VCo3Al2 (space group P4/mmm), -1.2% uniaxial strain along [001] | TASK | theoretical energy band gap 0.00 eV
ordered GaAs0.6Sb0.4 (space group #160) | r2SCAN | cell parameter a 4.145 angstrom | unit-cell edge length c 50.76 angstrom | volumetric mass density 5.389 g/cc | mean nearest-neighbour (NN) spacing 2.492 angstrom
SrMnCuP2 (space group #119) | LDA (remark: not the ground state) | net spin moment 0.56 μB per atom
Sc3Te2S2 (space group C2/m) | PBEsol | mean bond length at the Sc site for 6-fold coordination 2.717 angstrom